First-principles data

[DFT (PBEsol)] CdZnAl3GaO8 in R3m: hole mass (harmonic mean over directions) = 0.997 m_e, energy of mixing from CdZnGa4O8 and CdZnAl4O8 in the F-43m structure = 3.618 meV/atom
[DFT (r2SCAN)] tetragonal Al5P2As3 in I-4m2: hole mass (harmonic mean over directions) = 0.336 m_e
[PW91] monoclinic Ti2GeO6 in C2 (remark: doubtful): hole mass (harmonic mean over directions) = 2.445 m_e
[PBE+D3(BJ)] monoclinic Bi2InSbS2Te4 in Pm: hole mass (harmonic mean over directions) = 0.207 m_e, shear modulus (Hill average) = 18.06 GPa, Young's modulus (Hill average) = 46.26 GPa, highest zone-centre vibration of the computed cell = 204.4 cm⁻¹, energy of mixing from BiSbSTe2 and BiInSTe2 in the R3m structure = -5.215 meV/atom, Poisson's ratio (Hill average) = 0.281
[PBEsol+D3(BJ)] Ga8Se5TeS2, 2D sheet: hole mass (harmonic mean over directions) = 0.257 m_e
[PBE+D3] tetragonal Cd5S2Se2Te in I-4m2 (remark: doubtful): hole mass (harmonic mean over directions) = 0.206 m_e
[r²SCAN+D3(BJ)] orthorhombic SnGe2SiO8 in Imm2: hole mass (harmonic mean over directions) = 1.346 m_e
[PBE+D3(BJ)] monoclinic Mo3S4SeTe in Cm, 2D sheet, 3L: hole mass (harmonic mean over directions) = 1.348 m_e
[DFT (PBEsol)] ZnCd7S4Se3Te in Pm: hole mass (harmonic mean over directions) = 0.216 m_e
[r²SCAN+rVV10] Janus SnSSe in P3m1, sheet, 1 layer: hole mass (harmonic mean over directions) = 0.383 m_e
[RPBE] tetragonal Sr2HfTiO6 in I4/m (remark: doubtful): hole mass (harmonic mean over directions) = 2.092 m_e
[optB86b-vdW] rhombohedral Ti2Pt2GeSi in R3m: hole mass (harmonic mean over directions) = 0.708 m_e
[RPBE] tetragonal NaAgPdH4 in I-4m2: hole mass (harmonic mean over directions) = 0.956 m_e
[r²SCAN+rVV10] HfZrS4 in P21/m, sheet, 2 layers: hole mass (harmonic mean over directions) = 0.277 m_e
[DFT (r2SCAN)] rhombohedral Sc2AlInO6 in R3: hole mass (harmonic mean over directions) = 1.666 m_e
[DFT (PBE)] monoclinic Pb6TeS2Se3 in Cm: hole mass (harmonic mean over directions) = 0.390 m_e, energy of mixing from Pb2SSe and Pb2TeSe in the Cm structure = 5.247 meV/atom, shear modulus (Hill average) = 15.25 GPa, Young's modulus (Hill average) = 38.47 GPa, highest zone-centre vibration of the computed cell = 187.4 cm⁻¹, Poisson's ratio (Hill average) = 0.262